Simulation summary

* cubic Pd7Cd4As6 (space group Im-3m): r2SCAN formation energy per atom -0.31 eV atom⁻¹
* tetragonal K2MgZnSb2 (space group P-4m2): rev-vdW-DF2 formation energy per atom -0.51 eV atom⁻¹
* hexagonal Sc2VGaC2 (space group P-6m2): r2SCAN formation energy per atom -0.57 eV atom⁻¹
* ZrFe2P2 (space group Pnma): r2SCAN formation energy per atom -0.82 eV atom⁻¹
* CrB-type scandium monosilicide: r2SCAN formation energy per atom -0.87 eV atom⁻¹
* NaTa3N5 (space group Cmcm): r2SCAN formation energy per atom -1.17 eV atom⁻¹
* Na3Sr2Ir3O12 (space group P-62m): PBE formation energy per atom -1.41 eV atom⁻¹
* orthorhombic Cs2TiS3 (space group Cmcm): r2SCANh formation energy per atom -1.67 eV atom⁻¹
* trigonal Zn4CoO5 (space group P3m1): r2SCAN+U formation energy per atom -1.61 eV atom⁻¹
* orthorhombic NbNiOs2 (space group Cmcm): r2SCAN formation energy per atom -0.20 eV atom⁻¹
* tetragonal K4CuF6 (space group I4/mmm): HSE06 formation energy per atom -2.56 eV atom⁻¹
* tetragonal RbF·2H2O (space group I4/mcm): r2SCAN+rVV10 formation energy per atom -1.53 eV atom⁻¹
* Cs5GdO4 (space group I-4): PBE formation energy per atom -1.59 eV atom⁻¹
* TaMoO4 (space group P-421m): r2SCAN+U formation energy per atom -2.73 eV atom⁻¹
* trigonal Gd2BrCl3 (space group P3m1): r2SCAN+rVV10 formation energy per atom -2.31 eV atom⁻¹
* monoclinic Mg2AlTaN4 (space group P2/m): HSE06 formation energy per atom -1.17 eV atom⁻¹
* cubic SmMgZn2 (space group Fm-3m): r2SCAN formation energy per atom -0.38 eV atom⁻¹
* orthorhombic zinc tellurite (space group Pnma): r2SCAN formation energy per atom -1.26 eV atom⁻¹ [measured: ZnTeO3 (Pbca): formation enthalpy = -717.4 kJ/mol (crystalline)]
* VCoB8 (space group P2/m): r2SCAN formation energy per atom -0.22 eV atom⁻¹
* triclinic KHBPO5 (space group P1): r2SCAN formation energy per atom -2.27 eV atom⁻¹
* cubic bismuth fluoride: r2SCAN formation energy per atom -2.39 eV atom⁻¹ [measured: formation enthalpy = -904 kJ/mol (cubic)]
* orthorhombic CsRb2AuGe4 (space group Pmmn): r2SCAN+rVV10 formation energy per atom -0.32 eV atom⁻¹
* Li2VCl4 (space group Imma): r2SCAN formation energy per atom -1.92 eV atom⁻¹
* orthorhombic cesium strontium chloride (space group Pnma): PBE formation energy per atom -2.36 eV atom⁻¹